Simulation summary

Within revTPSS, neutral Va_I in SrCaNI [P63mc, hexagonal] (32-atom supercell, elemental reference states) (remark: doubtful: it includes the strain energy of another functional's geometry) is found to have an E_form of 3.38 eV.
A neutral Hf-on-Pt antisite in Hf6PtSn [Pm-3] (32-atom cell, from the pure elements) was studied in SCAN+rVV10 (remark: doubtful: it includes the strain energy of another functional's geometry), where its E_form equals 3.68 eV.
Neutral Bi_La in LaBiO3 [R-3, rhombohedral] (30-atom supercell, elemental reference states) was studied in optB88-vdW (remark: doubtful: it includes the strain energy of another functional's geometry), where its E_form equals 5.90 eV.
Neutral Va_Zn in SrIrZnO5 [C2/c, monoclinic] (32-atom supercell, elemental reference states) was studied in MACE-MPA-0 (machine-learned potential), where its E_form equals 3.66 eV.
A neutral Se-on-S antisite in Zn4S2SeTe [Pmm2] (32-atom cell, from the pure elements) was studied in PET-OMat-S (machine-learned potential), where its E_form equals 0.13 eV.
Neutral Sc_Sn (site 2 of 2) in ScAgSn2Se4 [P2/m, monoclinic] (32-atom supercell, elemental reference states) was studied in LDA (remark: doubtful: it includes the strain energy of another functional's geometry), where its E_form equals -2.54 eV.
Neutral Va_Te (site 4 of 7) in Zn8STe7 [R3m, rhombohedral] (48-atom supercell, elemental reference states) was studied in r2SCAN (remark: doubtful: the cells may differ in a second way, such as a distortion that only some of them made, so their differences needn't come from the stated change), where its E_form equals 3.54 eV.
A neutral Te vacancy (next to 4 Cd) in Cd3ZnSTe3 [Amm2] (32-atom cell, from the pure elements) was studied in BLYP (remark: doubtful: it includes the strain energy of another functional's geometry), where its E_form equals 0.77 eV.
Within HSE06, neutral Va_Zr (site 1 of 2) in Hf3Zr4N7 [R3, rhombohedral] (28-atom supercell, elemental reference states) (remark: doubtful: it includes the strain energy of another functional's geometry) is found to have an E_form of 2.07 eV.
Within HSE06, neutral Mg_Rh in Mg4Rh2Ag3 [P-3m1, trigonal] (36-atom supercell, elemental reference states) (remark: doubtful: it includes the strain energy of another functional's geometry) is found to have an E_form of 1.55 eV.
Neutral Va_Sn (next to 6 S) in a sheet of Sn2PtS5Se (27-atom supercell, elemental reference states) was studied in PBEsol, where its E_form equals 4.71 eV.
Within r2SCAN, neutral Zr_Fe in HfZrMnFe [F-43m, cubic] (32-atom supercell, elemental reference states) (remark: doubtful: it includes the strain energy of another functional's geometry) is found to have an E_form of 1.93 eV.
A neutral As vacancy (6-fold site) in ScRh6As4 [P-6m2] (33-atom cell, from the pure elements) was studied in MS1 (remark: doubtful: it includes the strain energy of another functional's geometry), where its E_form equals 2.65 eV.
Neutral Al_i in YAlSn2 [P4/mmm, tetragonal] (32-atom supercell, elemental reference states) was studied in r2SCAN+D3(BJ)-ATM (remark: doubtful), where its E_form equals 1.40 eV.
Neutral Va_Ge in SrPdRuGe2 [I-4m2, tetragonal] (25-atom supercell, elemental reference states) was studied in SCAN (remark: doubtful: it includes the strain energy of another functional's geometry), where its E_form equals 2.94 eV.
Neutral Va_P (next to 2 Ga and 2 In) in In2Ga2P3Sb [P1, triclinic] (32-atom supercell, elemental reference states) was studied in PET-OMat-S (machine-learned potential), where its E_form equals 1.82 eV.
Neutral Va_P (site 1 of 2) in Sr4P2ClBr [P2/m, monoclinic] (32-atom supercell, elemental reference states) was studied in r2SCAN+D3(BJ), where its E_form equals 4.33 eV.
Neutral Va_Zr (site 2 of 2) in Zr3Pd3Zn2Al [Amm2, orthorhombic] (27-atom supercell, elemental reference states) was studied in r2SCAN, where its E_form equals 3.07 eV.
Within rev-vdW-DF2, neutral Va_Te (site 4 of 4) in Mo4SSe3Te4 [P1, triclinic] (24-atom supercell, elemental reference states) (remark: doubtful: it includes the strain energy of another functional's geometry) is found to have an E_form of 1.91 eV.
A neutral Pt-on-Au antisite (site 5 of 5) in PtAu15 [P-6m2] (32-atom cell, Pt-rich) was studied in BEEF-vdW (remark: doubtful: it includes the strain energy of another functional's geometry), where its E_form equals 0.02 eV.
Neutral Va_Cl (5-fold site) in FrCuCl3 [C2/c, monoclinic] (30-atom supercell, elemental reference states) was studied in LDA (remark: doubtful: it includes the strain energy of another functional's geometry), where its E_form equals 0.97 eV.
Within SevenNet-l3i5+D3(BJ) (machine-learned potential), neutral Va_P (site 4 of 5) in In3Al3P5As [P1, triclinic] (24-atom supercell, elemental reference states) is found to have an E_form of 3.09 eV.
Neutral N_i in rock-salt ScN [Fm-3m, cubic] (supercell of 32 atoms, under scandium-rich conditions) was studied in r2SCAN, where its E_form equals 8.69 eV.
Within r2SCAN, neutral S_Hg (next to 2 Cl) in K2Hg2SO3Cl4 [P21/m, monoclinic] (24-atom supercell, elemental reference states) is found to have an E_form of 3.08 eV.